First-principles data

Formula; Space group; System; Functional; Work function [eV]
Zr3O2; -; slab model of the (10-11) surface, about 12 Å thick; DFT-PBEsol; 2.95
(10-10) trigonal GaCo3Fe2 surface; No. 164; 3.4 Å film; hybrid DFT (HSE06); 3.98
(1 1 0) cubic Ru2MnAs surface; No. 225; 4.2 Å film; DFT (LDA); 4.79
Y2C; -; slab model of the (001) surface, about 8 Å thick, with Sc for the outermost Y; MS0; 2.84
(1 0 0) tetragonal Al4Ca surface; No. 139; 4.3 Å film; r²SCAN+D4; 3.98
(11-20) hexagonal ordered Nb2BSn0.5Ge0.5 surface; No. 187; 4.9 Å film; HISS; 3.94
(1 0 0) tetragonal NpAs2 surface; No. 129; 3.9 Å film; PBEsol+SOC; 4.48
(11-20) rhombohedral Ti3VC3N surface; No. 160; 4.5 Å film; hybrid DFT (HSE06); 4.02
(0 0 1) monoclinic Ni5Pt6Mn surface; No. 10; 6.5 Å film; PBEsol+SOC; 5.42
(10-10) trigonal CuCo2Ti3 surface; No. 164; 7.2 Å film; DFT-PBEsol; 3.82
(1 1 0) tetragonal PdZrSc2 surface; No. 123; 11.6 Å film; DFT (r2SCAN); 3.45
AgMgSr; -; slab model of the (100) surface, about 9 Å thick (on the ordered crystal's own axes); hybrid DFT (HSE06); 2.98
CmAs; -; (001) film, about 12 Å thick, with Sn for the outermost Cm; PBEsol+SOC; 5.02
Sc5Ir4Pd; P4/mmm; (110) surface, 8.9 Å film; optB86b-vdW; 4.23
(1 1 0) cubic ZnPdRhFe surface; No. 216; 8.4 Å film; DFT (r2SCAN); 4.64
(1 0 1) tetragonal Co2Sr3O4Cl2 surface; No. 139; 11.4 Å film; DFT (LDA); 4.04